tetragonal InHF2 (space group P4/mmm, tetragonal), under biaxial strain of +1.5% in the (001) plane by GGA-PBE => volume per atom 17.2 Å^3/atom
tetragonal MgCd4Se5 (space group I-4m2, tetragonal), ε_[110] = +2%, uniaxial by GGA-PBEsol => volume per atom 27.9 Å^3/atom
rhombohedral In2TeSe (space group R3m, rhombohedral) by r²SCAN+rVV10 => volume per atom 32.6 Å^3/atom
Ni3Zn2Al (space group P4/mmm), +2.4% uniaxial strain along [110] by PET-OMAD-S (machine-learned potential) => volume per atom 11.6 Å^3/atom